Simulation summary

| Crystal | Symmetry | Functional | Remark | Energy of mixing from NaCd2AlSe3S and NaZn2AlSe3S in the Cm structure [meV/atom] |
|---|---|---|---|---|
| NaZnCdAlSe3S | P1 | r²SCAN+D4 | doubtful: it includes the strain energy of another functional's geometry | -4.731 |